amorphous mixed oxide of indium, gallium and zinc in the atomic proportions 3:1:2, O atom (of those within 4 Å) whose 1s level changes most at an O vacancy (charge +2) by LAK with a full core hole on r2SCAN geometries (remark: such values missed their lab check; a learned potential made the glass; some sites aren't minima in HSE06; some sites include a lasting rearrangement of the glass) => shift of the centroid of the O K-edge absorption (relative to the same atom without the defect, mean over 29 sites) -0.08 eV, shift of the centroid of the O K-edge absorption (relative to the same atom without the defect, lowest of 29 sites) -0.90 eV, shift of the centroid of the O K-edge absorption (relative to the same atom without the defect, highest of 29 sites) 0.60 eV, scatter (1σ) of the shift of the centroid of the O K-edge absorption (over 29 sites) 0.28 eV, shift of the centroid of the O K-edge absorption (relative to the same atom without the defect, mean over the 6 sites where it's bonded to 2 In, 1 Ga and 1 Zn) -0.17 eV, shift of the centroid of the O K-edge absorption (relative to the same atom without the defect, mean over the 5 sites where it's bonded to 2 In and 2 Zn) -0.05 eV
amorphous indium-zinc oxide (2:1 In:Zn), O atom (bonded to 3 In and 1 Zn at 2.06 to 2.25 Å), no defects, quench #8 by LAK on r2SCAN geometries (remark: such values missed their lab check; a learned potential made the glass) => quadrupole coupling C_Q of ¹⁷O 1.37 MHz
AlH<sub>3</sub>(N(CH<sub>3</sub>)<sub>3</sub>) adsorbed on Al-terminated NiAl(100) by RPBE//rev-vdW-DF2 (remark: the same calculation in rev-vdW-DF2 missed its lab check on binding energies) => harmonic free energy of adsorption at 10 Pa (200 °C) -0.55 eV, harmonic free energy of adsorption at 10 Pa (300 °C) -0.27 eV, harmonic free energy of adsorption at 10 Pa (400 °C) 0.00 eV
monoclinic ZrO<sub>2</sub>, defect pair of titanium incorporated on the zirconium sublattice and hafnium incorporated on the zirconium sublattice, charge -1, spin 1/2, about C1 symmetry, nucleus: O with 2 Zr at 2.01 to 2.12 Å and 1 Ti at 2.05 Å, 2.05 Å from the atom with the most spin by HSE06 => principal ¹⁷O hyperfine value (smallest in size) 0.56 MHz, principal ¹⁷O hyperfine value (middle in size) 5.95 MHz, principal ¹⁷O hyperfine value (largest in size) 6.74 MHz, core-polarization part of the isotropic ¹⁷O hyperfine coupling 0.10 MHz
reaction HfCp2Cl2* → Hf(cyclo[CCHCHCHCH])CpCl2* + H* on Si-terminated HfSi(210) (axes b < c < a) by harmonic transition-state theory on optB88-vdW//rev-vdW-DF2 (remark: the same calculation in rev-vdW-DF2 missed its lab check on barriers; an adsorbate's ring lies on the surface, and has nearly left its metal) => log10 of the backward rate constant in s⁻¹ (300 °C, per site at unit coverages) 6.7
α-cristobalite SiO<sub>2</sub>(101) terminated by 4.9 non-geminal single silanol groups per nm², reaction O-SiH2(SiH3)* + O3 → O-SiH(SiH3)(OOOH)* (oxidant's insertion; following O-H* + Si3H8 → O-SiH2(SiH3)* + SiH4; the grafted Si is bonded to one O of the surface), 1.63 nm² simulation cell by RPBE//r2SCAN+rVV10 (remark: not checked against measurements; one determinant describes ozone poorly) => activation barrier (from the adsorbed state) 0.17 eV, transition-state energy (relative to the separated reactants) 0.24 eV, reverse barrier 3.04 eV, overall barrier (largest rise from any state to a later one) 0.24 eV
clean (100) surface of germanium with p(2×2) ordering of buckled dimers, Zr atom (in Cl3Zr; bonded to 3 Cl, and to 3 Ge of the surface) of the adsorbed product of the step ZrCl4 → ZrCl3* + Cl*, adsorbed at a surface density of 0.78 × 10¹⁴ per cm² by r2SCAN+rVV10 (remark: the product may have lower forms) => shortest bond length Zr-Cl 2.34 Å, longest bond length Zr-Cl 2.72 Å, shortest bond length Zr-Ge (to the surface) 2.70 Å, longest bond length Zr-Ge (to the surface) 3.23 Å, height above the adsorbate-free surface's top heavy atom 1.5 Å
an N vacancy near the interface of SiO2 on GaN(1-100), 6.2 Å into the GaN from interface 1, at a site bonded to 4 Ga by TASK (remark: one site in one model; the same calculation in HSE06 missed its lab check) => transition level above valence band of GaN (+1/0) 2.52 eV, transition level above valence band of GaN (0/-1) 2.64 eV
Re [P63/mmc], Ca migration by the vacancy mechanism, on Re's site, paired with a vacancy of Re by r²SCAN => Bader charge of Ca (at the transition state) 1.15 e, magnetic moment of Ca (at the transition state) 0 μB, relaxation volume (at the transition state) 4.9 Å³, shortest Ca-Re distance (at the transition state) 2.72 Å
Mo(110) surface with a 1/2 ML (2×1) oxygen overlayer in threefold sites, C atom (bonded to 2 H, N and C; one of 4 alike) of intact adsorbed Hf(NEtMe)4, adsorbed at a surface density of 0.55 × 10¹⁴ per cm² by r2SCAN ΔSCF on r2SCAN+rVV10 geometries (remark: its lab check passed, but had no case like this; at best metastable, as a reacted form is lower) => core-level C 1s binding energy (from the Fermi level, calibrated to one measured line) 284.84 eV
near-interface O interstitial in Si<sub>2</sub>N<sub>2</sub>O/Si(001), d = 0.3 Å into Si from interface 2, 2-fold Si coordination for q = 0, 2-fold for q = -2 by HISS (remark: one site in one model; its rebonding leaves an atom further out short of a bond; the defect moves or rebonds away from this site; the same calculation in HSE06 missed its lab check) => effective correlation energy U (charge -1) -2.16 eV
bare W(110) substrate, ordered monolayer of the carboxylic acid C7H6O2 (R-COOH → RCOO* + ½ H2, R = phenyl), 4.04 molecules per square nanometre, with 2 in the computational cell by rev-vdW-DF2 (remark: not checked against measurements; a carboxylate has bent over, and binds through its carbon too; a ring has leant over, and binds through its carbons) => reaction energy per molecule (from the uncoated surface and the gas, negative if favourable) -2.56 eV, reaction energy per area (from the uncoated surface and the gas, negative if favourable) -10.3 eV/nm²
normal spinel MgAl<sub>2</sub>O<sub>4</sub>, interstitial cobalt atom, Δμ<sub>i</sub> = 0 for all elements, relative to the elemental phases by HSE06 (remark: a lower state may be missing; a hybrid suits this metal reservoir poorly; not checked against measurements) => formation energy with Fermi level at valence band top (charge -1) 13.57 eV
the aqueous cleavage of the Si-N bond of Si(NHSiH3)(NH2)2-NH2 (a cluster model of silicon nitride) by H2F3⁻, 3 further explicit waters, etchant at 1 mol/L, associative path by ωB97M-V/SMD//B3LYP-D4 (remark: this method missed its lab check; ωB97M-V's Si-N barriers are far below those from measured etch rates) => Gibbs energy barrier at 25 °C (largest rise from the reactants or any minimum reached first) 23.2 kJ/mol, log10 of the Eyring rate per bond in s⁻¹ (25 °C, 1 mol/L of etchant) 8.7
initially bare α-Al<sub>2</sub>O<sub>3</sub>(1-102) with 6.6 × 10¹⁴ O atoms/cm² each replaced by 2 Cl, in-plane supercell area: 1.22 nm2 by r2SCAN+rVV10 (remark: a rebuilt layer, which a real surface needn't reach) => mean Bader charge (added Cl bonded to 1 Al) -0.82 e, mean Cl-Al bond length (added Cl bonded to 1 Al) 2.126 Å
lone rhodium adatom at an A step on Rh(111) whose edge has zinc in every second site by transition-state theory on r2SCAN+rVV10 with PBEsol's prefactor (remark: this method missed its lab check on barriers; the slab's magnetism may be an artefact; the added element's arrangement is assumed; the prefactor is assumed, and may be tenfold off) => rate per path of descending the step by exchange (25 °C) 4.8e+09 s⁻¹, rate per path of descending the step by exchange (100 °C) 1.9e+10 s⁻¹, rate per path of descending the step by exchange (250 °C) 9.6e+10 s⁻¹, rate per path of descending the step by exchange (400 °C) 2.3e+11 s⁻¹
interstitial C near the interface between nitrided SiO<sub>2</sub> and the (11-20) face of 4H-SiC, depth 0.1 Å in a-SiO<sub>2</sub> from interface 2, q = +2: 1 H, 1 N and 1 Si neighbours, q = -2: 1 O and 2 Si neighbours by TASK (remark: one site in one model; includes a wider rearrangement of the stack; its rebonding leaves an atom further out short of a bond; the defect moves or rebonds away from this site; not converged with the cell's size; the same calculation in HSE06 missed its lab check) => effective correlation energy U (charge -1) -0.50 eV
hexagonal GaN, defect pair of a vacant gallium site and calcium incorporated on the gallium sublattice, N↑ − N↓ equivalent to 0 μB at q = 0 and 1 μB at q = -1 by HISS (remark: a lower electronic state was found; from an extrapolated curve; such barriers missed their lab check, and real ones can be far lower) => classical capture barrier from the configuration-coordinate curves (electron capture at charge 0) 0.21 eV, classical capture barrier from the configuration-coordinate curves (hole capture at charge -1) 0.23 eV
tetragonal GeO<sub>2</sub>, niobium incorporated on the germanium sublattice, Δμ<sub>i</sub> = 0 for all elements, relative to the elemental phases by rev-vdW-DF2 with HSE06 band edges (remark: not checked against measurements) => formation energy with Fermi level in mid gap -2.99 eV, most stable charge with Fermi level in mid gap 1 e
reaction N<sub>2</sub>O* → NO* + N* on Ru(0001) precovered with 0.6 p-cymene per nm², 1.59 nm² cell, cymene: p-cymene by RPBE//rev-vdW-DF2 (remark: any barrier to entering the layer is left out) => energy of the transition state relative to the gas-phase reactant -0.18 eV
V2AlC [P63/mmc], added In atom, having taken the site of one Al, which it pushed off by r²SCAN => magnetic moment of In 0 μB, relaxation volume 21.5 Å³, shortest In-V distance 2.74 Å, shortest In-Al distance 2.91 Å
Si(100)-(2×1), with one Br on each dimer atom, etch step (*Si)2(*SiBr)SiBr + Cl2(g) → (*Si)2SiBrCl + *SiBrCl (Cl2 breaking the Si-Si dimer bond), 1.18 nm² cell by RPBE//r2SCAN+rVV10 (remark: r2SCAN+rVV10 missed its lab check on barriers; a lower path may exist) => activation barrier (from the adsorbed state) 1.53 eV, transition-state energy (relative to the separated reactants) 1.64 eV, reverse barrier 0.98 eV, overall barrier (largest rise from any state to a later one) 1.64 eV
WCl<sub>4</sub>–Cl bond-breaking step WCl<sub>5</sub>* → WCl<sub>4</sub>* + Cl* on Si-terminated t-WSi<sub>2</sub>(112) with 3.2 N(CH<sub>3</sub>)<sub>2</sub> nm⁻² preadsorbed, periodic surface cell of 1.24 square nanometres by r2SCAN+rVV10//rev-vdW-DF2 (remark: the same calculation in rev-vdW-DF2 missed its lab check on clean surfaces' barriers; only an estimate, as no saddle converged) => activation barrier from the adsorbed reactant 0.04 eV, energy of the transition state relative to the gas-phase reactant -1.91 eV, energy of the transition state less that on the clean surface, both relative to the gas 1.22 eV
C [Fd-3m, cubic], defect pair of a nitrogen substitutional and a beryllium substitutional, charge -1, atom: C with 3 C at 1.51 Å and 1 Be at 1.64 Å, 1.6 Å from the defect by PBEsol ΔSCF on r2SCAN geometries (remark: such values missed their lab check; one k-point can split like atoms by about 0.3 eV) => core-level C 1s binding-energy shift (relative to the perfect crystal) -3.25 eV